| formula | symmetry | system | functional | remark | result |
|---|---|---|---|---|---|
| ZrHfCN | P3m1 | neutral Hf vacancy (V_Hf) (next to 3 C and 3 N), 32-atom cell, from the pure elements | OFR2 | doubtful: it includes the strain energy of another functional's geometry | E_f 6.8 eV |
| TaSi | P2_13 | - | HSE06 | doubtful: it includes the strain energy of another functional's geometry | formation enthalpy -0.5 eV atom⁻¹ |